{"compound": "Cd3Pd", "space_group": "I4/mmm", "method": "DFT-r2SCAN", "basal-plane ρe-ph at 300 K [μΩ·cm]": 6.497, "c-axis electron-phonon resistivity at 300 K [μΩ·cm]": 9.397, "e-ph coupling constant": 0.332, "electron mean free path at 300 K [nm]": 15.47}
{"compound": "AlB2", "space_group": "P6/mmm", "method": "DFT-r2SCAN", "basal-plane ρe-ph at 300 K [μΩ·cm]": 4.195, "c-axis electron-phonon resistivity at 300 K [μΩ·cm]": 3.504, "e-ph coupling constant": 0.473, "electron mean free path at 300 K [nm]": 27.40}
{"compound": "Nb4SnC2P", "space_group": "P-6m2", "method": "DFT-r2SCAN", "basal-plane ρe-ph at 300 K [μΩ·cm]": 21.36, "c-axis electron-phonon resistivity at 300 K [μΩ·cm]": 55.59, "e-ph coupling constant": 0.554, "electron mean free path at 300 K [nm]": 4.968}
{"compound": "Cu5Sn", "space_group": "R32", "system": "on the lattice of Cu5Ge", "observed": "unstrained Cu5Sn (phase not stated): resistivity = 27.5 μΩ cm (298 K)", "method": "DFT-r2SCAN", "basal-plane ρe-ph at 300 K [μΩ·cm]": 5.304, "c-axis electron-phonon resistivity at 300 K [μΩ·cm]": 5.402, "e-ph coupling constant": 0.239, "electron mean free path at 300 K [nm]": 21.31}
{"compound": "Nb2WRuC4", "space_group": "P3m1", "method": "DFT-r2SCAN", "basal-plane ρe-ph at 300 K [μΩ·cm]": 25.53, "c-axis electron-phonon resistivity at 300 K [μΩ·cm]": 208.1, "e-ph coupling constant": 0.472, "electron mean free path at 300 K [nm]": 4.407}
{"compound": "MgY2Li", "space_group": "P4mm", "method": "DFT-r2SCAN", "remark": "doubtful", "basal-plane ρe-ph at 300 K [μΩ·cm]": 145.9, "c-axis electron-phonon resistivity at 300 K [μΩ·cm]": 242.5, "e-ph coupling constant": 1.373, "electron mean free path at 300 K [nm]": 1.253}
{"compound": "GaAlNAs", "space_group": "P3m1", "system": "at 6 gigapascals", "method": "DFT-r2SCAN", "basal-plane ρe-ph at 300 K [μΩ·cm]": 39.36, "c-axis electron-phonon resistivity at 300 K [μΩ·cm]": 52.25, "e-ph coupling constant": 0.262, "electron mean free path at 300 K [nm]": 17.75}
{"compound": "TaIrRhIn", "space_group": "I-4m2", "method": "DFT-r2SCAN", "basal-plane ρe-ph at 300 K [μΩ·cm]": 103.4, "c-axis electron-phonon resistivity at 300 K [μΩ·cm]": 17.16, "e-ph coupling constant": 0.209, "electron mean free path at 300 K [nm]": 12.69}
{"compound": "CaCu", "space_group": "R-3m", "method": "DFT-r2SCAN", "basal-plane ρe-ph at 300 K [μΩ·cm]": 7.939, "c-axis electron-phonon resistivity at 300 K [μΩ·cm]": 10.23, "e-ph coupling constant": 0.195, "electron mean free path at 300 K [nm]": 17.31}
{"compound": "W2Ti2GeSi7", "space_group": "P4mm", "method": "DFT-PBEsol", "basal-plane ρe-ph at 300 K [μΩ·cm]": 15.83, "c-axis electron-phonon resistivity at 300 K [μΩ·cm]": 25.57, "e-ph coupling constant": 0.326, "electron mean free path at 300 K [nm]": 9.688}
{"compound": "SrAu5", "space_group": "P6/mmm", "system": "in the SrPt5 lattice", "method": "DFT-r2SCAN", "remark": "doubtful", "basal-plane ρe-ph at 300 K [μΩ·cm]": 44.97, "c-axis electron-phonon resistivity at 300 K [μΩ·cm]": 11.77, "e-ph coupling constant": 0.851, "electron mean free path at 300 K [nm]": 6.499}
{"compound": "Ti2NAs", "space_group": "P6_3/mmc", "system": "in the Ti2NP lattice", "method": "DFT-PBEsol", "basal-plane ρe-ph at 300 K [μΩ·cm]": 18.94, "c-axis electron-phonon resistivity at 300 K [μΩ·cm]": 18.76, "e-ph coupling constant": 0.194, "electron mean free path at 300 K [nm]": 13.29}
{"compound": "BaCoRhGe2", "space_group": "I-4m2", "method": "DFT-r2SCAN", "basal-plane ρe-ph at 300 K [μΩ·cm]": 30.00, "c-axis electron-phonon resistivity at 300 K [μΩ·cm]": 13.31, "e-ph coupling constant": 0.141, "electron mean free path at 300 K [nm]": 15.10}
{"compound": "Hf2Ta2Al3", "space_group": "P6/mmm", "method": "DFT-r2SCAN", "basal-plane ρe-ph at 300 K [μΩ·cm]": 49.07, "electron mean free path at 300 K [nm]": 4.250}
{"compound": "CuAuTe2", "space_group": "P3m1", "method": "DFT-r2SCAN", "basal-plane ρe-ph at 300 K [μΩ·cm]": 37.05, "c-axis electron-phonon resistivity at 300 K [μΩ·cm]": 47.17, "e-ph coupling constant": 0.763, "electron mean free path at 300 K [nm]": 3.516}
{"compound": "Mo3AsP2", "space_group": "P-6m2", "method": "DFT-r2SCAN", "basal-plane ρe-ph at 300 K [μΩ·cm]": 14.36, "c-axis electron-phonon resistivity at 300 K [μΩ·cm]": 10.77, "e-ph coupling constant": 0.288, "electron mean free path at 300 K [nm]": 9.277}